HSE06 on r²SCAN geometries run on amorphous oxide of In and Ga in the atomic ratio 1:1, O atom (bonded to 2 In and 2 Ga at 1.89 to 2.29 Å) (the lower in coupling of 2 such), defect-free, quenched sample 8 (remark: such values missed their lab check; a learned potential made the glass) finished: nuclear quadrupole coupling constant C_Q of ¹⁷O = -2.46 MHz
HSE06 on r²SCAN geometries run on amorphous In-Ga-Zn-O (In:Ga:Zn = 4:2:3), O atom (bonded to 1 In, 1 Ga and 1 Zn; 3.72 Å from the defect) at an O vacancy with one H 2.2 Å away (charge -1; as H on metal; the missing O was bonded to 1 In, 1 Ga and 2 Zn; the metals nearest to the vacant site are Zn at 1.4 Å, Ga at 1.5 Å, Zn at 2.0 Å, In at 2.4 Å and Zn at 3.4 Å) (remark: such values missed their lab check; a learned potential made the glass; it may ionize in a larger cell; metals trap two of the electrons, and in HSE06 such forms are almost never as stable as charge +1) finished: nuclear quadrupole coupling constant C_Q of ¹⁷O = 4.52 MHz
HSE06 on r²SCAN geometries run on amorphous oxide of In and Zn in the atomic ratio 1:5, O atom (bonded to 4 Zn; 3.06 Å from the defect) at an O vacancy holding one H (charge +1; as H on metal; the missing O was bonded to 1 In and 3 Zn; nearest metals In at 2.0 Å, Zn at 2.1 Å, Zn at 2.3 Å, Zn at 3.1 Å and Zn at 3.2 Å) (remark: such values missed their lab check; a learned potential made the glass) finished: nuclear quadrupole coupling constant C_Q of ¹⁷O = 1.80 MHz
HSE06 on r²SCAN geometries run on amorphous oxide of In and Zn in the atomic ratio 5:1, O atom (bonded to 4 In at 2.18 to 2.28 Å) (the lower in coupling of 2 such), defect-free, quenched sample 6 (remark: such values missed their lab check; a learned potential made the glass) finished: nuclear quadrupole coupling constant C_Q of ¹⁷O = -2.91 MHz
r2SCAN run on amorphous oxide of Ga and Zn in the atomic ratio 2:1, O atom (bonded to 2 Ga and 1 Zn at 1.84 to 2.14 Å), defect-free, quenched sample 5 (remark: such values missed their lab check; a learned potential made the glass) finished: nuclear quadrupole coupling constant C_Q of ¹⁷O = 4.46 MHz, asymmetry parameter of the nuclear quadrupole interaction = 0.18
LAK on r²SCAN geometries run on amorphous oxide of Ga and Zn in the atomic ratio 1:2, O atom (bonded to 4 Zn; 3.07 Å from the defect) at interstitial H (charge +1; as a hydroxyl; nearest metals Ga at 2.4 Å, Zn at 2.5 Å, Zn at 2.5 Å, Zn at 2.7 Å and Zn at 2.7 Å) (remark: such values missed their lab check; a learned potential made the glass; includes a lasting rearrangement of the glass) finished: nuclear quadrupole coupling constant C_Q of ¹⁷O = 2.13 MHz
HSE06 on r²SCAN geometries run on a-InGaZnO4 model prepared by cooling at 3 K/ps, O atom (bonded to 3 Ga; 2.77 Å from the defect) at an O vacancy holding one H (charge -1; as H on metal; the missing O was bonded to 2 Ga and 2 Zn; nearest metals Ga at 1.6 Å, Zn at 1.7 Å, Zn at 2.0 Å, Ga at 2.5 Å and Zn at 3.4 Å) (remark: such values missed their lab check; a learned potential made the glass; it may ionize in a larger cell; metals trap two of the electrons, and in HSE06 such forms are almost never as stable as charge +1) finished: nuclear quadrupole coupling constant C_Q of ¹⁷O = 6.41 MHz
LAK on r²SCAN geometries run on amorphous oxide of In and Zn in the atomic ratio 1:3, O atom (bonded to 1 In and 3 Zn; 2.73 Å from the defect) at interstitial H (charge -1; as H on metal; nearest metals Zn at 1.5 Å, Zn at 1.8 Å, Zn at 2.1 Å, Zn at 2.7 Å and Zn at 3.1 Å) (remark: such values missed their lab check; a learned potential made the glass; usually not the lowest form at this charge) finished: nuclear quadrupole coupling constant C_Q of ¹⁷O = -1.80 MHz
HSE06 on r²SCAN geometries run on amorphous In-Ga-Zn oxide (In:Ga:Zn = 3:2:1), O atom (bonded to 1 In and 2 Ga at 1.79 to 2.12 Å) (the lower in coupling of 2 such), defect-free, quenched sample 4 (remark: such values missed their lab check; a learned potential made the glass) finished: nuclear quadrupole coupling constant C_Q of ¹⁷O = 5.59 MHz
LAK on r²SCAN geometries run on amorphous In-Zn oxide (In:Zn = 1:2), O atom (bonded to 2 In and 1 Zn; 3.22 Å from the defect) at an O vacancy holding one H (charge -1; as H on metal; the missing O was bonded to 3 In and 1 Zn; nearest metals In at 2.2 Å, In at 2.2 Å, Zn at 2.3 Å, In at 2.3 Å and In at 3.1 Å) (remark: such values missed their lab check; a learned potential made the glass; it may ionize in a larger cell; metals trap two of the electrons, and in HSE06 such forms are almost never as stable as charge +1) finished: nuclear quadrupole coupling constant C_Q of ¹⁷O = 3.61 MHz
LAK on r²SCAN geometries run on amorphous oxide of In and Ga in the atomic ratio 3:1, O atom (bonded to 1 In and 2 Ga; 2.64 Å from the defect) at an O vacancy (charge +2; the missing O was bonded to 3 In and 1 Ga; nearest metals In at 2.0 Å, In at 2.0 Å, Ga at 2.2 Å, In at 2.6 Å and Ga at 3.7 Å) (remark: such values missed their lab check; a learned potential made the glass) finished: nuclear quadrupole coupling constant C_Q of ¹⁷O = 4.82 MHz
HSE06 on r²SCAN geometries run on amorphous oxide of In and Zn in the atomic ratio 2:1, O atom (bonded to 3 In; 3.97 Å from the defect) at an O vacancy (charge +2; the missing O was bonded to 2 In and 1 Zn; nearest metals In at 2.4 Å, Zn at 2.6 Å, In at 2.8 Å, In at 3.0 Å and In at 3.1 Å) (remark: such values missed their lab check; a learned potential made the glass) finished: nuclear quadrupole coupling constant C_Q of ¹⁷O = 4.84 MHz
HSE06 on r²SCAN geometries run on amorphous oxide of Ga and Zn in the atomic ratio 1:1, O atom (bonded to 2 Ga and 1 Zn at 1.83 to 2.05 Å) (the higher in coupling of 2 such), defect-free, quenched sample 5 (remark: such values missed their lab check; a learned potential made the glass) finished: nuclear quadrupole coupling constant C_Q of ¹⁷O = 6.62 MHz
HSE06 on r²SCAN geometries run on amorphous In-Ga-Zn-O (In:Ga:Zn = 1:3:2), O atom (neighbours Ga at 1.82 Å (which has 4 O), Zn at 1.87 Å (3 O), Zn at 1.90 Å (4 O); 2.38 Å from the defect) at an O vacancy holding two H (charge 0; as two H on metals; the missing O was bonded to 1 Ga and 3 Zn; nearest metals Zn at 1.7 Å, Zn at 2.0 Å, Ga at 2.3 Å, Zn at 2.9 Å and Ga at 3.2 Å) (remark: such values missed their lab check; a learned potential made the glass) finished: nuclear quadrupole coupling constant C_Q of ¹⁷O = 5.40 MHz, asymmetry parameter of the nuclear quadrupole interaction = 0.52
HSE06 on r²SCAN geometries run on amorphous In-Ga-Zn-O (In:Ga:Zn = 10:1:1), O atom (bonded to 3 In and 1 Zn; 2.67 Å from the defect) at an O vacancy (charge 0; the missing O was bonded to 2 In, 1 Ga and 1 Zn; nearest metals In at 1.4 Å, Ga at 1.7 Å, In at 2.5 Å, Zn at 2.6 Å and In at 3.5 Å) (remark: such values missed their lab check; a learned potential made the glass) finished: nuclear quadrupole coupling constant C_Q of ¹⁷O = -2.53 MHz
r2SCAN run on amorphous In-Ga-Zn-O (In:Ga:Zn = 2:3:1), O atom (bonded to 1 In and 2 Ga; to 1 In and 3 Ga without the defect; 2.90 Å from the defect) at an O vacancy (charge +2; the missing O was bonded to 2 In and 1 Ga; nearest metals In at 2.1 Å, In at 2.4 Å, Ga at 2.8 Å, Ga at 3.1 Å and Zn at 3.3 Å) (remark: such values missed their lab check; a learned potential made the glass; includes a lasting rearrangement of the glass) finished: nuclear quadrupole coupling constant C_Q of ¹⁷O = -3.36 MHz, asymmetry parameter of the nuclear quadrupole interaction = 0.65
r2SCAN run on amorphous Ga-Zn oxide (Ga:Zn = 5:1), O atom (bonded to 2 Ga and 1 Zn at 1.84 to 1.96 Å), defect-free, quenched sample 5 (remark: such values missed their lab check; a learned potential made the glass) finished: nuclear quadrupole coupling constant C_Q of ¹⁷O = 5.00 MHz, asymmetry parameter of the nuclear quadrupole interaction = 0.13
r2SCAN run on amorphous In-Ga-Zn oxide (In:Ga:Zn = 3:1:1), O atom (bonded to 2 In and 2 Zn at 1.97 to 2.14 Å), defect-free, quenched sample 6 (remark: such values missed their lab check; a learned potential made the glass) finished: nuclear quadrupole coupling constant C_Q of ¹⁷O = 3.17 MHz, asymmetry parameter of the nuclear quadrupole interaction = 0.16
LAK on r²SCAN geometries run on amorphous In-Ga-Zn oxide (In:Ga:Zn = 1:2:1), O atom (bonded to 2 Ga and 1 Zn; 3.19 Å from the defect) at an O vacancy (charge +2; the missing O was bonded to 2 Ga and 1 Zn; nearest metals Ga at 1.9 Å, Zn at 2.3 Å, Ga at 2.6 Å, Zn at 3.2 Å and Zn at 3.2 Å) (remark: such values missed their lab check; a learned potential made the glass) finished: nuclear quadrupole coupling constant C_Q of ¹⁷O = 5.34 MHz
LAK on r²SCAN geometries run on amorphous In-Ga-Zn oxide (In:Ga:Zn = 4:1:1), O atom (bonded to 1 In and 3 Zn; 3.38 Å from the defect) at an O vacancy with one H 4.2 Å away (charge -1; as H on metal; the missing O was bonded to 1 In and 2 Ga; the metals nearest to the vacant site are Zn at 1.7 Å, In at 1.8 Å, In at 2.3 Å, In at 2.4 Å and Ga at 3.5 Å) (remark: such values missed their lab check; a learned potential made the glass; metals trap two of the electrons, and in HSE06 such forms are almost never as stable as charge +1) finished: nuclear quadrupole coupling constant C_Q of ¹⁷O = 1.14 MHz
r2SCAN run on amorphous oxide of Ga and Zn in the atomic ratio 1:5, O atom (bonded to 2 Ga and 1 Zn; 2.73 Å from the defect) at interstitial H (charge -1; as a hydroxyl; nearest metals Zn at 2.4 Å, Zn at 2.4 Å, Zn at 2.5 Å, Ga at 2.6 Å and Zn at 2.8 Å) (remark: such values missed their lab check; a learned potential made the glass; metals trap two of the electrons, and in HSE06 such forms are almost never as stable as charge +1) finished: nuclear quadrupole coupling constant C_Q of ¹⁷O = 5.24 MHz, asymmetry parameter of the nuclear quadrupole interaction = 0.29
LAK on r²SCAN geometries run on amorphous In-Ga-Zn oxide (In:Ga:Zn = 2:1:3), O atom (bonded to 2 In and 1 Zn; 3.80 Å from the defect) at interstitial H (charge +1; as a hydroxyl; nearest metals In at 2.5 Å, Zn at 2.6 Å, In at 2.6 Å, Zn at 2.7 Å and Zn at 2.8 Å) (remark: such values missed their lab check; a learned potential made the glass) finished: nuclear quadrupole coupling constant C_Q of ¹⁷O = 5.30 MHz
HSE06 on r²SCAN geometries run on amorphous oxide of In and Ga in the atomic ratio 1:5, O atom (bonded to 1 In and 2 Ga; 2.67 Å from the defect) (the higher in coupling of 2 such) at interstitial H (charge +1; as a hydroxyl; nearest metals Ga at 2.4 Å, Ga at 2.5 Å, In at 2.5 Å, Ga at 2.7 Å and Ga at 3.3 Å) (remark: such values missed their lab check; a learned potential made the glass) finished: nuclear quadrupole coupling constant C_Q of ¹⁷O = 6.81 MHz
r2SCAN run on amorphous In-Ga-Zn-O (In:Ga:Zn = 1:1:2), O atom (bonded to 1 In and 3 Zn; 3.99 Å from the defect) at interstitial H (charge -1; as a hydroxyl; nearest metals Zn at 2.4 Å, Zn at 2.4 Å, Zn at 2.5 Å, Zn at 2.8 Å and In at 2.9 Å) (remark: such values missed their lab check; a learned potential made the glass; it may ionize in a larger cell; metals trap two of the electrons, and in HSE06 such forms are almost never as stable as charge +1; includes a lasting rearrangement of the glass) finished: nuclear quadrupole coupling constant C_Q of ¹⁷O = 2.93 MHz, asymmetry parameter of the nuclear quadrupole interaction = 0.81
r2SCAN run on amorphous In-Ga-Zn oxide (In:Ga:Zn = 1:4:1), O atom (bonded to 1 In, 1 Ga and 1 Zn; to 1 In, 2 Ga and 1 Zn without the defect; 3.40 Å from the defect) at an O vacancy holding two H (charge +2; as one H on metal and a hydroxyl; the missing O was bonded to 2 Ga and 1 Zn; nearest metals Ga at 1.9 Å, Ga at 2.2 Å, Zn at 2.6 Å, Ga at 3.0 Å and Ga at 3.6 Å) (remark: such values missed their lab check; a learned potential made the glass) finished: nuclear quadrupole coupling constant C_Q of ¹⁷O = 4.23 MHz, asymmetry parameter of the nuclear quadrupole interaction = 0.20
r2SCAN run on amorphous In-Ga oxide (In:Ga = 2:1), O atom (bonded to 4 In; 3.01 Å from the defect) at interstitial H (charge -1; as a hydroxyl; nearest metals Ga at 2.4 Å, In at 2.5 Å, In at 2.7 Å, In at 2.7 Å and In at 2.8 Å) (remark: such values missed their lab check; a learned potential made the glass; metals trap two of the electrons, and in HSE06 such forms are almost never as stable as charge +1) finished: nuclear quadrupole coupling constant C_Q of ¹⁷O = -1.97 MHz, asymmetry parameter of the nuclear quadrupole interaction = 0.60
HSE06 on r²SCAN geometries run on amorphous In-Ga-Zn-O (In:Ga:Zn = 1:3:6), O atom (bonded to 1 Ga and 2 Zn; 3.77 Å from the defect) at an O vacancy holding one H (charge +1; as H on metal; the missing O was bonded to 4 Zn; nearest metals Zn at 2.0 Å, Zn at 2.0 Å, Zn at 2.9 Å, Zn at 2.9 Å and Zn at 3.3 Å) (remark: such values missed their lab check; a learned potential made the glass) finished: nuclear quadrupole coupling constant C_Q of ¹⁷O = 5.20 MHz
HSE06 on r²SCAN geometries run on amorphous In-Ga-Zn oxide (In:Ga:Zn = 5:1:6), O atom (bonded to 3 In and 1 Ga at 2.09 to 2.23 Å), defect-free, quenched sample 6 (remark: such values missed their lab check; a learned potential made the glass) finished: nuclear quadrupole coupling constant C_Q of ¹⁷O = -2.14 MHz
r2SCAN run on amorphous Ga2O3, O atom (bonded to 3 Ga at 1.85 to 2.04 Å), defect-free, quenched sample 8 (remark: such values missed their lab check; a learned potential made the glass) finished: nuclear quadrupole coupling constant C_Q of ¹⁷O = 5.60 MHz, asymmetry parameter of the nuclear quadrupole interaction = 0.49